Calculated properties

MgCd3Te4 [R3m]
functional: PBEsol
remark: doubtful
⟨ε<sub>∞</sub>⟩: 7.933
n<sub>∞</sub> (orientational average): 2.817

K<sub>2</sub>NaSbS<sub>2</sub>Se<sub>2</sub> [Fmm2, no. 42]
functional: PBEsol
⟨ε<sub>∞</sub>⟩: 4.886
n<sub>∞</sub> (orientational average): 2.211

caesium hexabromoniobate(V) [R-3m, no. 166]
functional: PBEsol
⟨ε<sub>∞</sub>⟩: 4.630
n<sub>∞</sub> (orientational average): 2.152

CsMgAs [P4/nmm, no. 129]
functional: PBEsol
remark: doubtful
⟨ε<sub>∞</sub>⟩: 7.377
average lattice thermal conductivity at 300 K: 2.250 W/m·K
in-plane (⊥ c) lattice thermal conductivity at 300 K: 3.016 W/m·K
Tr(κ<sub>L</sub>)/3 at 300 K with zero isotopic mass variance: 2.285 W/m·K
n<sub>∞</sub> (orientational average): 2.716

CaPbHf2O6 [Imm2]
functional: r2SCAN
⟨ε<sub>∞</sub>⟩: 4.919
n<sub>∞</sub> (orientational average): 2.218

CsZnInBr<sub>2</sub>Cl<sub>4</sub> [C2, no. 5]
functional: PBEsol
⟨ε<sub>∞</sub>⟩: 3.047
n<sub>∞</sub> (orientational average): 1.746

Au<sub>3</sub>NbTe<sub>4</sub> [P-43m, no. 215], -3% biaxial strain in the (110) plane
functional: LDA
remark: doubtful
⟨ε<sub>∞</sub>⟩: 11.69
n<sub>∞</sub> (orientational average): 3.418

Mg<sub>2</sub>AgAlS<sub>4</sub> [I-42m, no. 121]
functional: PBEsol
⟨ε<sub>∞</sub>⟩: 5.026
n<sub>∞</sub> (orientational average): 2.242
double refraction (n<sub>e</sub> − n<sub>o</sub>): -0.070